Calculated properties

PBEsol on r²SCAN+rVV10 geometries run on substrate-free ZrO2 film with a thickness of 8 cation layers, cut parallel to the (011) plane of the polar Pca21 crystal, P ∥ c, 2 H2O(ads) per face, 38 Å² cell (remark: not checked against measurements; includes the effect of the field from its faces' net charge; it may have no barrier to the lower form; only metastable) finished: slab energy in excess of the bulk crystal and free H2O at 0 K, divided by the total area of both surfaces = 0.283 J/m^2, energy measured from the monoclinic (P21/c) bulk and a reservoir of free H2O at 0 K = 135.9 meV per cation
PBEsol on r²SCAN+rVV10 geometries run on substrate-free HfO2 film with a thickness of 6 cation layers, cut parallel to the (001) plane of the polar Pca21 crystal, polar axis c, each side gains 3 H2O for every 26 Å² cell, face names follow the film's polarization when cut (remark: not checked against measurements; the film left that phase as it relaxed, and what it became depends on the search) finished: slab energy in excess of the bulk crystal and free H2O at 0 K, divided by the total area of both surfaces = -0.527 J/m^2, energy measured from the monoclinic (P21/c) bulk and a reservoir of free H2O at 0 K = -83.6 meV per cation
r²SCAN+rVV10 run on a free-standing (001) film of 6 cation layers cut from polar orthorhombic (Pca21) Hf0.5Zr0.5O2, polar axis c, Hf and Zr in alternate planes, in-plane lattice relaxed, with areas as cut, bare, faces named by its polarization as cut (remark: not checked against measurements; the film left that phase as it relaxed, and what it became depends on the search) finished: surface excess energy per unit area relative to the parent crystal, averaged over both sides = 1.301 J/m^2, E − E(bulk monoclinic P21/c) = 397.3 meV per cation, vacuum level difference between the polar faces (positive minus negative) = 0.01 eV